{"formula": "first transition state in the aqueous cleavage of the Sb-O bond of Sb(OH)2-OSb(OH)2 (a cluster model of the native oxide of a III-V compound of Sb) by OH⁻", "case": "3 further explicit waters, etchant at 1 mol/L, associative path; at this point: Sb-O forms and H transfer", "xc": "ωB97M-V/SMD//B3LYP-D4", "Wiberg bond order (WBO) of the antimony–oxygen bond to the leaving group": 0.71, "IAO net charge q(Sb) of the central atom [e]": 1.55, "leaving-oxygen IAO charge [e]": -1.03, "Sb-O WBO (bond being formed)": 0.22}
{"formula": "first transition state in the aqueous cleavage of the Sb-O bond of Sb(OH)2-OSb(OH)2 (a cluster model of the native oxide of a III-V compound of Sb) by acid hydrolysis with H3O⁺", "case": "3 further explicit waters, etchant at 1 mol/L, associative path; at this point: Sb-O forms", "xc": "ωB97M-V/SMD//B3LYP-D4", "Wiberg bond order (WBO) of the antimony–oxygen bond to the leaving group": 0.70, "IAO net charge q(Sb) of the central atom [e]": 1.64, "leaving-oxygen IAO charge [e]": -0.98, "Sb-O WBO (bond being formed)": 0.04}
{"formula": "first intermediate in the aqueous cleavage of the Sb-O bond of Sb(OH)2-OSb(OH)2 (a cluster model of the native oxide of a III-V compound of Sb) by acid hydrolysis with H3O⁺", "case": "3 further explicit waters, etchant at 1 mol/L, associative path; at this point: adduct", "xc": "ωB97M-V/SMD//B3LYP-D4", "Wiberg bond order (WBO) of the antimony–oxygen bond to the leaving group": 0.68, "IAO net charge q(Sb) of the central atom [e]": 1.62, "leaving-oxygen IAO charge [e]": -0.98}
{"formula": "third transition state in the aqueous cleavage of the Sb-O bond of Sb(OH)2-OSb(OH)2 (a cluster model of the native oxide of a III-V compound of Sb) by water", "case": "3 further explicit waters, in pure water, associative path; at this point: 2 H transfers", "xc": "ωB97M-V/SMD//B3LYP-D4", "Wiberg bond order (WBO) of the antimony–oxygen bond to the leaving group": 0.36, "IAO net charge q(Sb) of the central atom [e]": 1.55, "leaving-oxygen IAO charge [e]": -1.01}
{"formula": "intermediate in the aqueous cleavage of the Sb-O bond of Sb(OH)2-OSb(OH)2 (a cluster model of the native oxide of a III-V compound of Sb) by H3PO4", "case": "3 further explicit waters, etchant at 1 mol/L, associative path; at this point: adduct", "xc": "ωB97M-V/SMD//B3LYP-D4", "Wiberg bond order (WBO) of the antimony–oxygen bond to the leaving group": 0.20, "IAO net charge q(Sb) of the central atom [e]": 1.65, "leaving-oxygen IAO charge [e]": -0.89}